{"formula": "cubic In4SbP3", "sg": "P-43m", "xc": "DFT-PBE", "lowest optical phonon at the zone centre (negative if imaginary) [cm⁻¹]": 53.32}
{"formula": "orthorhombic C5Ge2Si5", "sg": "Pmm2", "xc": "PET-MAD-S 1.6 (machine-learned potential)", "lowest optical phonon at the zone centre (negative if imaginary) [cm⁻¹]": 88.50}
{"formula": "rhombohedral ZnHfO3", "sg": "R3c", "xc": "MACE-MPA-0 (machine-learned potential)", "remark": "doubtful", "lowest optical phonon at the zone centre (negative if imaginary) [cm⁻¹]": 42.52}
{"formula": "cubic SrTiO3", "sg": "Pm-3m", "xc": "DFT-PBE", "lowest optical phonon at the zone centre (negative if imaginary) [cm⁻¹]": -139.0}
{"formula": "tetragonal CdZnS2", "sg": "P-4m2", "case": "under biaxial strain of +2.25% in the (001) plane, other dimensions fixed", "xc": "DFT-PBEsol", "lowest optical phonon at the zone centre (negative if imaginary) [cm⁻¹]": 73.56}
{"formula": "orthorhombic Ca3PSb", "sg": "Pmm2", "case": "under biaxial strain of -2.25% in the (010) plane, other dimensions fixed", "xc": "DFT-PBE", "lowest optical phonon at the zone centre (negative if imaginary) [cm⁻¹]": 56.27}
{"formula": "GaSn", "sg": "I-4m2", "xc": "DFT-PBE", "lowest optical phonon at the zone centre (negative if imaginary) [cm⁻¹]": 28.39}
{"formula": "hexagonal BaLu2Hf", "sg": "P-6m2", "xc": "PET-MAD-S 1.6 (machine-learned potential)", "lowest optical phonon at the zone centre (negative if imaginary) [cm⁻¹]": 12.78}